Compound, Symmetry, System, Method, Calculated band gap [eV]
W₃TaGeSi₇, P4mm, -, HSE, 0.00
Mg3Ta2NbPt6, Cmmm, -, HSE, 0.00
KAlS₂, R3̄m, -, HSE, 3.74
Au₄Li, I4/mmm, on the lattice of Au4Cu, LDA, 0.00
PdSi₂, I4/mcm, -, GGA-PBEsol, 0.00
L12 ZrRh₃, -, +2.4% biaxial strain in the (111) plane, HSE03, 0.00
SrN3Br, P21/m, -, HSE, 5.20
RbKAuP, Ama2, -, DD-r2SCANH+SOC, 1.87
YZrTi2P2, I4mm, -, HSE, 0.00
Ti6ZrMoC4, R3m, -, HSE, 0.00
RuCoAl₂, Cmmm, -, GAM, 0.00
LaY₄Cu, P4/mmm, on the lattice of LaY4Ag, HSE, 0.00
Heusler NbRu₂Al, -, +1% biaxial strain in the (001) plane, GGA-PBEsol, 0.00
SrCaAuP, F4̄3m, -, N12, 0.39
CaPdAu₄, F4̄3m, -, HISS, 0.00
MoN2, P63/mmc, +1.6% uniaxial strain along [1-100], RS-DDH, 1.36